HgV2S4 (space group Fd-3m)
functional: MACE-MPA-0 (machine-learned potential)
incompressibility: 71 GPa

rock-salt ZrN
functional: LAK
incompressibility: 251 GPa
experiment: bulk modulus 248 GPa

La2Ag3Au3Al4 (space group Amm2)
functional: MACE-MPA-0 (machine-learned potential)
incompressibility: 88 GPa

SnGe2HfO8 (space group Cmm2)
functional: PET-MAD-S 1.6 (machine-learned potential)
incompressibility: 223 GPa

WNb3 (space group P4/mmm)
functional: GGA-PBEsol
incompressibility: 213 GPa

GeSi3 (space group P-4m2)
functional: GGA-PBE
incompressibility: 79 GPa

Ba2HgZnO4 (space group P4/mmm)
functional: MACE-MPA-0 (machine-learned potential)
incompressibility: 55 GPa

CoPdNi2 (space group I4/mmm)
functional: EAM (force field)
incompressibility: 162 GPa

Ba2CaTi3O9 (space group Cmmm)
functional: GGA-PBEsol
incompressibility: 183 GPa

SnSi3 (space group R3m), on the lattice of GeSi3
functional: GFN1-xTB (tight binding)
incompressibility: 105 GPa

Rh
functional: r2SCAN meta-GGA
incompressibility: 283 GPa
experiment: bulk modulus 270.4 GPa (298 K, isothermal)

Ta2Cr3CN4 (space group Amm2)
functional: PET-OMat-S (machine-learned potential)
incompressibility: 297 GPa

GeSb (space group Fm-3m), with the lattice vectors of SnSb
functional: GGA-PBE
incompressibility: 21 GPa

Ba2TiNbO6 (space group P4/mmm)
functional: PET-OMat-S (machine-learned potential)
incompressibility: 162 GPa

In3AlNSb3 (space group Pmm2)
functional: PET-OMAD-S (machine-learned potential)
incompressibility: 57 GPa

Li2TaSbO6 (space group R-3)
functional: GGA-PBE
incompressibility: 150 GPa